[r2SCAN] AsO6SbSr (No. 149), (10-11) face, 2 O termination above Sb, from the bulk band edges: electron affinity χ = 3.7 eV
[r2SCAN] Cu0.625Ag0.375GaS2 (No. 122), random substitutional alloy: volume = 20 Å3/atom
[r2SCAN with HSE06 band edges] Sc3InS6 (R3), Zr on Sc's site, site 3a at 0 0 0.2, in the growth that favours it most: defect formation energy at the valence band maximum (q = +1) = -1.55 eV, defect formation energy at the valence band maximum (q = 0) = 0.78 eV
[HSE06] RhTe6Br3 (R-3c), (10-10) surface, ending in Br over Te, Te, Te and RhBr, from the bulk band edges: electron affinity χ = 4.7 eV
[r2SCAN] TbPd2Ge2 (I4/mmm), neutral Ge vacancy, Ge-rich: formation energy before geometry optimization = 2.17 eV, net magnetic moment change without the 4f contribution = 0.0 Bohr magnetons
[r2SCAN+rVV10] CTe2Ti2 (No. 164): layer strain upon isolation from the bulk = 0.0 %, interlayer d-spacing of the bulk = 9.97 angstrom, shortest interatomic distance between layers = 4.12 angstrom
[r2SCAN] InLa2Si2 (No. 55), (110) face, In termination above Si: surface energy γ = 0.8 J/m^2
[r2SCAN with HSE06 band edges] pyrite-type platinum diphosphide, interstitial hydrogen atom, optimal growth conditions for forming the defect: formation energy with the Fermi level at midgap = 2.45 eV
[HSE06] InGaZnO4 (P2/m), Hf on In's site next to a vacancy of Ga, an ordered alloy (remark: Hf_In–v_Ga(+3) can rearrange into a lower defect; the host may rearrange around Hf_In–v_Ga(+3); Hf_In–v_Ga can rearrange into a lower defect; the host may rearrange around v_Ga(0); v_Ga can rearrange into a lower defect): binding energy of the complex (Hf_In⁺ + V_Ga⁰ + 2 h⁺ → (Hf_In-V_Ga)³⁺, positive if bound) = 1.27 eV
[DD-RSH-CAM] Ag2MgSnSe4 (I-4), Se vacancy (remark: further charges may be stable): double donor level (2+/+) above Ev = 0.48 eV, double donor level (2+/+) below Ec = 1.28 eV, donor level (+/0) above Ev = 0.56 eV, donor level (+/0) below Ec = 1.21 eV
[r2SCAN with HSE06 band edges] orthorhombic yttrium fluoride (No. 62), lanthanum dopant on an yttrium site, optimal growth conditions for forming the defect: defect formation energy at the valence band maximum (q = 0) = 0.31 eV, defect formation energy at the valence band maximum (q = -1) = 9.94 eV
[r2SCAN+rVV10] ordered Hg0.5Cd0.5Te (No. 115), (112) face, HgCdTe2 termination above HgCdTe2: surface relaxation Δz of the outer Te atoms (relative to the slab center, outward positive) = 0.24 angstrom, surface relaxation Δz of the outer Cd atoms (relative to the slab center, outward positive) = -0.63 angstrom, surface relaxation Δz of the outer Hg atoms (relative to the slab center, outward positive) = -0.62 angstrom